Calculated properties

Within MACE-MPA-0+D3(BJ) (machine-learned potential), monoclinic HfZrO$_{4}$ (space group #7) is found to have an enthalpy of mixing ΔH$_{mix}$ from the Pca21 end members HfO$_{2}$ and ZrO$_{2}$ of 2.353 meV per atom.